r²SCAN predicts that Sb on Y's site in cubic Y2O3 in Ia-3 (on the Y site with 6 O neighbours at a mean 2.28 Å, net spin 0 μB at charge -2 and 1 μB at charge -3) (remark: it has rearranged away from the named sites; one charge is never the lowest (negative U); one charge would lose its carrier to a band; the host itself traps this carrier about as well; this method missed its lab check) has a charge-state transition level (3−/2−) referenced to the VBM of 4.70 eV and a charge-state transition level (3−/2−) under the CBM of -0.03 eV.

HSE06 on r2SCAN+rVV10 geometries predicts that wurtzite AlN with C on 2.08% of the anion sites and O on 2.08% of the anion sites (stress-free, Al48CN46O cell, uniform polarization reversal through the layered hexagonal structure) has a computed electronic band gap (at the transition state) of 4.56 eV.

optB88-vdW//rev-vdW-DF2 predicts that the reaction Nb(CH3)3Cl2* → Nb(CH2)(CH3)2Cl2* + H* on Si-terminated NbSi2(10-12) precovered with 13.7 Si per nm² (1.53 nm² cell) (remark: the same calculation in rev-vdW-DF2 missed its lab check on clean surfaces' barriers; the layer has a lower arrangement that the search missed; it binds differently on the clean surface) has a ΔΔE_TS (covered − clean, each vs. gas phase) of 1.31 eV.

TASK on r2SCAN geometries gives heavily germanium-doped InN (P63mc, 6.25% of the indium replaced, 2.0×10²¹ dopant atoms/cm³) (periodic dopants in charge state q = 0, undoped lattice parameters from r2SCAN, w/o SOC) (remark: not checked against measurements) a Fermi energy E_F above the conduction-band minimum (CBM) of 2.083 eV.

r²SCAN predicts that a Zn atom (bonded to 4 O; 2.25 Å from the defect) at an O vacancy (charge +2; the missing O was bonded to 2 In and 2 Zn; nearest metals Zn at 2.0 Å, In at 2.2 Å, Zn at 2.3 Å, In at 2.4 Å and In at 3.6 Å) in a-InZnO (In:Zn = 2:1) (remark: not checked against measurements; a learned potential made the glass; includes a lasting rearrangement of the glass; without the cell's charged background, about 0.2 eV higher per unit of positive charge; with the core hole its sign may differ) has a Zn 1s binding energy shift without final-state effects, relative to the Zn average in the defect-free film of 0.25 eV and a Zn 1s binding energy shift in the initial-state approximation, relative to the same atom without the defect of 0.23 eV.

HSE06+D3(BJ)//r2SCAN+rVV10 predicts that an isolated Ge adatom on Cl-terminated Si(100)-(2×1) (one Cl per dimer atom) (remark: not checked against measurements; the adatom is metastable, as it's lower once it enters or rearranges the surface) has an E_ads (vs. isolated atom, negative = bound) of -1.722 eV.

r2SCAN on r2SCAN+rVV10 geometries gives a free-standing (001) film of 6 cation layers cut from tetragonal (P42/nmc) HfO2 (indexed on a 3.6 × 3.6 × 5.2 Å cell, with 4 H2O taken up on each face per 25 Å² cell) (remark: not checked against measurements; it may have no barrier to the lower form; only metastable) an excess energy over the bulk monoclinic (P21/c) polymorph and free H₂O molecules at 0 K of -58.4 meV per cation.

rev-vdW-DF2 gives the band of the O-H stretch of weakly hydrogen-bonded OH bonded to Si (2 modes per cell) at the reacting site after the step O-H* + HfCl4 → O-HfCl3* + HCl on hydroxylated (101) face of α-cristobalite SiO₂ with 4.9 OH nm⁻² present as single silanols (cell area 1.6 nm²) (remark: not checked against measurements; the product may have lower forms) an out-of-plane IR intensity per cell of 77 km/mol.

HSE06 gives chromium replacing lanthanum (Cr_La) in hexagonal lanthanum oxide (charge 0, spin 3/2, about Cs symmetry, nucleus: La with 7 O at 2.37 to 2.77 Å, 3.89 Å from the atom with the most spin, mean of 2 alike) a Voronoi atomic spin population ρ of 0.003 electrons, a d contribution to the site's PAW-sphere spin magnetisation of 0.002 electrons and an atomic f spin population ρ_f (PAW sphere) of 0.001 electrons.

r²SCAN predicts that a Zn atom (bonded to 4 O; 2.65 Å from the defect) at interstitial H (charge -1; as a hydroxyl; nearest metals Zn at 2.2 Å, Zn at 2.4 Å, Zn at 2.5 Å, Zn at 2.5 Å and Zn at 2.6 Å) in amorphous In-Zn oxide (In:Zn = 1:2) (remark: such values missed their lab check; a learned potential made the glass; it may ionize in a larger cell; metals trap two of the electrons, and in HSE06 such forms are almost never as stable as charge +1; includes a lasting rearrangement of the glass) has a ⁶⁷Zn quadrupole coupling constant (C_Q) of -14.3 MHz and a quadrupolar asymmetry parameter η_Q of 0.77.

ωB97X-D3(BJ) predicts that the transition state of the gas-phase oxidative addition Rh(Me-amd)(CO) + CH3CH2I → Rh(Me-amd)(C2H5)I(CO) (singlet path; Me-amd: N,N'-dimethylacetamidinate) has a breaking C–I bond length of 2.37 Å, a Mayer bond index of the breaking C···I bond of 0.69, an incipient Rh–C bond distance of 2.47 Å, a Mayer bond order of the incipient Rh···C bond of 0.31, an incipient Rh–I bond distance of 2.59 Å and a Mayer bond order of the incipient Rh···I bond of 0.66.

PBEsol at r2SCAN's lattice gives the hafnium-hydrogen pair (Hf_Al–Hᵢ) in θ-alumina in C2/m (charge -2, Cs symmetry, local vibrational mode: the 3rd highest of 3) a vibrational wavenumber in the harmonic approximation using a cell with 100 sites and a single k point of 1230 cm-1.

rev-vdW-DF2 predicts that the band of the Si-O stretch of OH bonded to Si (the higher in wavenumber of 2 such; one mode per cell) at the reacting site before the step O-H* + MoO2Cl2 → O-MoO2Cl* + HCl on 4H-SiC(0001) with one Si–OH bond at every outermost Si atom (cell area 1.0 nm²) (remark: an idealized termination) has a harmonic vibrational frequency of 890 cm-1.

r2SCAN+rVV10 gives Cu5 cluster adsorbed on clean GaAs(110) (most stable structure located, not reacted with the substrate) (remark: this method missed its lab check; may include a change of the surface itself; an atom lies within the surface; includes a change of depth between the clusters) an energy required to break up into separate 3- and 2-atom clusters on the surface of 0.92 eV.

r2SCAN+rVV10 gives wurtzite Al₀.₇₅Sc₀.₂₅N with Ca on 4.17% of the cation sites and O on 4.17% of the anion sites (unstressed, one Al₃₄Sc₁₂Ca₂N₄₆O₂ SQS, uniform polarity inversion across the flat-layer hexagonal state) an average volume per cation in the transition-state structure of 21.77 Å^3, a c/a ratio at the transition state of 1.277 and a computed electronic band gap (at the transition state) of 2.31 eV.

harmonic transition-state theory on r2SCAN+rVV10//rev-vdW-DF2 gives the reaction Mo(NH3)Cp2* → MoCp2* + NH3* on Mo/N-terminated β-Mo2N(001) (remark: the same calculation in rev-vdW-DF2 missed its lab check on barriers; an adsorbate's ring lies on the surface, and has nearly left its metal; the program warned about an electronic state; the barrier may be far too high, as the path may not begin at the reactant's lowest pose) a lg(k_rev/s⁻¹) at 300 °C, site-normalised, unit coverages of 0.6.

LC-ωPBE-D3(BJ)/SMD//B3LYP-D4 predicts that the H2C2O4-mediated scission of the In–O bond of the In₂O₃ cluster model In(OH)₂(H₂O)-OIn(OH)₂(H₂O) in water (extra explicit waters: 3, etchant: 1 M, path: new group binds to the metal first) (remark: this method missed its lab check; includes the metal's uptake of water; the metal may hold too few waters; forms with a further bridge, which can be much lower, were left out) has a Gibbs free energy of the reactant complex relative to the separated reactants at 25 °C of -105.9 kJ/mol, a ΔG‡(TS1) vs. separated reactants (In–O formation, 25 °C) of -81.9 kJ/mol and a Gibbs energy of the In–O bond-forming transition state (TS2) at 25 °C measured from the reactants at infinite separation of -100.3 kJ/mol.

BEEF-vdW on rev-vdW-DF2 geometries predicts that an ordered monolayer of the carboxylic acid C13H10O2 (R-COOH → RCOO* + H*, R = biphenyl-4-yl, H* on a surface anion) on uncoated rutile-phase SnO₂(110) (remark: not checked against measurements; sensitive to the slab's thickness; a small difference, which magnifies errors; at one density or more, not every molecule is bonded to the surface; at one density or more, protons moved, so the layer isn't quite the equation's product) has an energy change per molecule added on taking the packing density from 3.11 to 4.66 per nm² (negative if energy is released) of -1.4 eV.

r2SCAN on HSE06 geometries predicts that the lanthanum-hydrogen pair (La_Zr–Hᵢ) in baddeleyite (zirconia) (charge -1, spin 1/2, about C1 symmetry, nucleus: O with 3 Zr at 2.13 to 2.21 Å and 1 La at 2.43 Å, 2.2 Å from the atom with the most spin) (remark: this charge is never the stable one) has a ¹⁷O quadrupole coupling constant of 0.96 MHz and a Voronoi atomic spin population ρ of 0.046 electrons.

r2SCAN+rVV10 predicts that an isolated slab with 8 metal-atom layers built from bulk P21/c Hf₀.₅Zr₀.₅O₂ in the (011) orientation (alternating Hf/Zr planes, 1 extra O in peroxide form per face per 38 Å² cell) (remark: not checked against measurements) has an effective coordination number in cation layer 7, counted from the surface with the higher vacuum level of 6.5 and an effective coordination number in cation layer 8, counted from the surface with the higher vacuum level of 5.5.

rev-vdW-DF2 gives CH₃CH₂O on Ir(111) precovered with C5HF6O2 (hfac) at 1.9 per nm² (1.61 nm² cell, hfac: hexafluoroacetylacetonate) a d_min(O–Ir), adsorbate O to surface Ir of 2.12 Å, a longest carbon-hydrogen bond length in the adsorbate of 1.14 Å, a carbon–carbon bond length in the adsorbate of 1.51 Å and a C–O bond length in the adsorbate of 1.44 Å.

PBEsol gives a calcium substitutional (Ca_C) in diamond (carbon) (charge-neutral) (remark: rough, as its electronic state depends on the k-points; the force constants are rough; sensitive to a small gap between the defect's levels) an on-site force constant of Ca along the softest direction of 17.5 eV/Å², an intermediate principal on-site spring constant k_mid of calcium of 28.1 eV/Å² and an on-site IFC of Ca (stiffest axis) of 57.6 eV/Å².

RPBE//rev-vdW-DF2 gives the step O₃* → O₂* + O* on p-cymene-precovered Ru(101̄5) (0.6 p-cymene/nm²) (1.69 nm² cell, cymene: p-cymene) (remark: an adsorbed state may be short-lived; it may split as it lands; the search may have missed a lower arrangement of the layer; no saddle, as the path falls straight to the products; a reactant or product has no intact minimum) a proposed-path E_max relative to infinitely separated product adsorbates of 3.87 eV.

ωB97M-V//r2SCAN+rVV10 gives H₂O₂ on an initially clean (110) surface of In₀.₅Ga₀.₅As (molecular adsorption, coverage 0.69 nm⁻²) (remark: the same calculation in r2SCAN+rVV10 missed its lab check; the alloy is an ordered stand-in; at best metastable, as a reacted form is lower in r2SCAN+rVV10) an adsorption energy E_ads (negative = exothermic) of -0.83 eV.